First-principles data

With SevenNet-0 (machine-learned potential), we obtain for the (10-10) facet of Ba2Pt4InSn in P-3m1 (8.0 Å thick film) a surface energy of 0.92 J/m².
Calculations on the (11-20) surface of V4GeSiN2 in P-6m2 (7.3 Å film) with DFT-PBEsol yield a surface energy of 2.22 J/m².
Calculations on the (101) facet of Fe2PtPdNi2 in P4/mmm (10.2 Å thick film) with DFT-r2SCAN yield a surface energy of 2.02 J/m².
With r2SCAN+D3(BJ)-ATM, we obtain for the (10-10) facet of NiAs-type NbS (14.1 Å thick film) a surface energy of 1.16 J/m².
With DFT-PBEsol, we obtain for the (11-20) facet of ordered InAs0.4Sb0.6 in R-3m (6.1 Å thick film) a surface energy of 0.53 J/m².
With WC, we obtain for the (10-10) surface of Y3Pt2AgIn3 in P-62m (6.7 Å film) (remark: doubtful: it includes the strain energy of another functional's geometry) a surface energy of 1.48 J/m².
With r2SCAN+SOC, we obtain for the (001) facet of Cs2PdH2 in Pnnm (16.3 Å thick film) (remark: doubtful: it includes the strain energy of another functional's geometry) a surface energy of 0.20 J/m².
Calculations on the (110) facet of MgTaNi2 in P4/mmm (4.3 Å thick film) with SG4 (remark: doubtful: it includes the strain energy of another functional's geometry) yield a surface energy of 1.81 J/m².
With DFT-r2SCAN, we obtain for the (110) facet of Cs2TlRuF6 in Fm-3m (9.8 Å thick film) a surface energy of 0.18 J/m².
Calculations on the (110) surface of NbNi in P4/mmm (5.7 Å film) with optB88-vdW (remark: doubtful: it includes the strain energy of another functional's geometry) yield a surface energy of 2.33 J/m².
With PET-OMat-S (machine-learned potential), we obtain for the (10-10) facet of Fe7Co2 in P-3m1 (6.9 Å thick film) a surface energy of 2.69 J/m².
Calculations on the (0001) facet of MgAg4Al2 in R-3m (6.9 Å thick film) with WC (remark: doubtful: it includes the strain energy of another functional's geometry) yield a surface energy of 0.83 J/m².
Calculations on the (100) facet of RhNiP in P4/nmm (5.2 Å thick film) with DFT-r2SCAN yield a surface energy of 1.91 J/m².
With MACE-MPA-0 (machine-learned potential), we obtain for the (110) surface of Ni2GaSi in P4/mmm (5.9 Å film) a surface energy of 0.97 J/m².
With DFT-r2SCAN, we obtain for the (110) facet of ScHfZn2 in Fm-3m (9.3 Å thick film) a surface energy of 1.64 J/m².
Calculations on the (10-10) facet of In3SbTe2 in P-3m1 (14.9 Å thick film) with DFT-PBEsol yield a surface energy of 0.50 J/m².
Calculations on the (001) facet of UGeO4 in I4_1/a (11.0 Å thick film) with DFT-PBEsol yield a surface energy of 1.00 J/m².
With DFT-PBEsol, we obtain for the (11-20) facet of ordered Mg0.4Cd0.6S0.8Te0.2 in R3m (8.3 Å thick film) a surface energy of 0.39 J/m².
Calculations on the (110) facet of HfV2P in Cmcm (12.6 Å thick film) with BEEF-vdW (remark: doubtful: it includes the strain energy of another functional's geometry) yield a surface energy of 2.70 J/m².
Calculations on the (10-11) facet of TiAg2 in P6/mmm (6.7 Å thick film) with DFT-HSE06 (remark: doubtful: it includes the strain energy of another functional's geometry) yield a surface energy of 1.17 J/m².
With SevenNet-l3i5 (machine-learned potential), we obtain for the (100) surface of LaRhPF in P4/nmm (5.8 Å film) a surface energy of 0.56 J/m².
With AM05, we obtain for the (10-10) facet of SrMgAg2Ga2 in P-3m1 (11.6 Å thick film) (remark: doubtful: it includes the strain energy of another functional's geometry) a surface energy of 1.12 J/m².
With DFT-PBEsol, we obtain for the (010) facet of double perovskite MgLa2PtO6 (5.6 Å thick film) a surface energy of 1.50 J/m².
With DFT (LDA), we obtain for the (001) facet of TaVSi in Pnma (11.8 Å thick film) (remark: doubtful: it includes the strain energy of another functional's geometry) a surface energy of 3.29 J/m².